Formula & Symmetry & System & Method & Distance from the N atom to its nearest neighbour, B (charge 0) [Å] \\
\hline
B4C & Cm & interstitial N & DFT-r2SCAN & 1.39 \\